Calculated properties

Compound  Space group  System  Functional  Remark  Result
zirconium titanium nitride ZrTi2N3  P-3m1  O-for-N substitution (site 4 of 4), on 1 of 24 sublattice sites  PBEsol  -  substitutional energy -1.52 eV
cadmium zinc selenide CdZn2Se3  Cc  (0 1 0) facet, 6.1 Å thin film  HSE06  -  E_vac − E_CBM 3.52 eV
intermetallic Ir2PdGa3  P4/mmm  (1 0 1) facet, 8.4 Å thin film  HSE06  -  theoretical E_gap 0.00 eV
sodium lithium manganese telluride NaLiMn3Te4  Cm  -  PET-OMat-S (machine-learned potential)  -  transverse acoustic velocity vT in polycrystalline form 1.307 km/s; Debye temperature from elastic constants 140.4 K
intermetallic PtAg4  I4/m  -  PBEsol  -  formation energy from the elements 0.01 eV atom⁻¹
intermetallic Ag3In2Sn2  C2/m  (0 0 1) facet, 9.6 Å thin film  r2SCAN  -  theoretical E_gap 0.00 eV
intermetallic Hf4VGa3  I4/mcm  (1 0 1) facet, 11.6 Å thin film  HSEsol  -  theoretical E_gap 0.00 eV
palladium thallium fluoride PdTl2F6  Fm-3m  -  r2SCAN0  -  theoretical max. energy gap near EF 3.991 eV; theoretical energy separation between the highest filled and lowest empty states 3.991 eV
calcium copper zinc antimonide Ca3Cu2Zn2Sb4  P-3m1  Ga-for-Zn substitution, on 1 of 6 sublattice sites  HSE06  -  substitutional energy 0.85 eV
tetragonal HfO2  -  Co-for-Hf substitution, Co doping level: 6.25%  r2SCAN  -  total spin moment ms of the cell 5 μB; max. atomic spin moment ms 3.150 μB
SrAu3Ag2  P6/mmm  Cu substituting for Au, 1 in 18  HSE06  -  substitutional energy 0.38 eV
intermetallic AuSnBi  P3m1  (11-20) facet, 6.3 Å thin film  PBEsol  -  electron work function 4.31 eV
Cd5MgS4Te2  P3m1  neutral missing S atom (site 2 of 4), 36-atom host supercell, chemical potentials taken from the elemental phases  r2SCAN  -  E_f 3.30 eV
intermetallic Ba2AuCu  Pmc21  neutral missing Ba atom (next to 4 Au and 3 Cu), 32-atom simulation cell  HSE06  -  D(E) averaged from about 0.4 eV below to about 0.4 eV above EF 0.553 states/eV per atom
lanthanum hydride La2H5  I41/amd  (1 1 0) facet, 5.8 Å thin film  HISS  doubtful: it includes the strain energy of another functional's geometry  surface energy 0.89 J/m²
2H beta-GaSe  -  Rh-for-Se substitution, on 1 of 16 sublattice sites  r2SCAN+D3(BJ)  doubtful: the moment doesn't fit the electron count, so bands are partly filled on this k-mesh  total spin moment ms of the cell 0.556 μB; max. atomic spin moment ms 0.039 μB
hafnium germanide Hf5Ge3  P63/mcm  Be-for-Ge substitution, on 1 of 12 sublattice sites  r2SCAN  doubtful  substitutional energy 1.55 eV
Ag3KClF5  Pm  -  PET-MAD-S 1.6 (machine-learned potential)  -  mean atomic volume 18.0 A^3/atom
magnesium scandium molybdenum oxide MgSc2MoO6  R3  neutral Sc-on-Mo antisite defect, 40-atom simulation cell  PBEsol  -  total spin moment ms of the cell 5 μB; max. atomic spin moment ms 0.904 μB
intermetallic Li2CuSn2  -  (001) slab, approximately 10 Å thick, with In on the outermost Li sites  HSE06  -  electron work function 4.32 eV
SiSn  P2/m  neutral missing Sn atom (next to 3 Si and 1 Sn), supercell of 24 atoms, under tin-rich conditions  HSE06  doubtful: it includes the strain energy of another functional's geometry  E_f 1.35 eV
ZrScCo4Al2  P4/mmm  -  HSE06  -  D(E) averaged from about 0.4 eV below to about 0.4 eV above EF 0.428 states/eV per atom; spin polarisation near the Fermi level -25.65 %; max. atomic spin moment ms 1.676 μB
hafnium niobium carbide HfNb2C3  P-3m1  W-for-Nb substitution, on 1 of 8 sublattice sites  PBEsol  -  substitutional energy 1.43 eV
BaAgAsTe3  P21/m  -  HSE06  -  theoretical max. energy gap near EF 0.550 eV; theoretical energy separation between the highest filled and lowest empty states 0.550 eV